Computed values

With HSE06 hybrid DFT, we obtain for a vacancy–nitrogen defect pair (VIn–NO) in cubic indium oxide (charge +1, spin 1/2, on the In site with 6 O at a mean 2.19 Å, about C1 symmetry, nucleus: In with 6 O at 2.14 to 2.25 Å, 3.0 Å from the atom with the most spin) (remark: this charge is never the stable one; rough, as it's sensitive to the k-mesh; the isotropic part lacks core polarization) a ¹¹⁵In hyperfine A-tensor eigenvalue with the smallest absolute value of 145 MHz, an intermediate-magnitude principal value of the ¹¹⁵In hyperfine tensor of 145 MHz and a principal ¹¹⁵In hyperfine coupling constant of largest magnitude of 163 MHz.